Within DFT (r2SCAN), CoPd$_7$ [Fm-3m] (remark: metallic, and in good metals electrons carry most of the heat) is found to have a Wiedemann–Franz estimate of the electron thermal conductivity in PBEsol at 300 K of 130 W/mK, a K/μ of 2.79, a longitudinal acoustic velocity of 4.85 km s⁻¹, a v$_t$ of 2.39 km s⁻¹, an average sound velocity of 2.68 km s⁻¹, a Debye temperature (Θ$_D$) of 327 K and a minimum lattice thermal conductivity κ$_{min}$ of 0.90 W/mK. Within hybrid DFT (HSE06), PbNpZrO$_6$ [P-31c] is found to have a calculated bandgap energy of 3.0 eV. Within r2SCAN+rVV10, LaBiSb [Cmcm] is found to have a principal component of the electric field gradient at the lanthanum site of 1.98 ×10²¹ V/m², a La-site field-gradient asymmetry parameter of 0.93, a La quadrupolar coupling magnitude of 9.88 MHz, a highest NQR transition frequency for La of 1.92 MHz, a principal component of the electric field gradient at the bismuth site of 89.4 ×10²¹ V/m² and a Bi-site field-gradient asymmetry parameter of 0.64. CuMgAs$_2$O$_7$ [P2$_1$/c] was studied in r2SCAN+U, where its largest spin magnetic moment in an atom-centered sphere equals 0.75 μ_B and its min E(other magnetic orders) − min E(altermagnetic orders) equals -0.6 meV per magnetic atom. monoclinic UY4S7 [Cm] was studied in DFT (r2SCAN), where its magnetization M equals 0.0 μB per atom. Within r2SCAN+rVV10 shifted to the HSE06 gap, NH4VO2(HPO4) [Pca21] is found to have a refractive index n along [100] at λ = 589 nm of 1.96, a real part of the refractive index for E ∥ b at 589 nm of 1.76 and a c-axis refractive index at 589 nm of 1.84. Within DFT (r2SCAN), Y$_4$In$_5$Ga$_2$ [P2/m] is found to have a CIELAB lightness of 78, a CIE 1976 a* coordinate of 2, a CIELAB yellow-blue coordinate b* of -1 and a C*$_{ab}$ of 2. CaCo$_2$Mn$_4$O$_{12}$ [C2] was studied in r2SCAN+U+rVV10, where its opposite-spin valence band edge below the VBM equals 0.45 eV and its width of the fully spin-polarized energy window above the CBM equals 0.52 eV.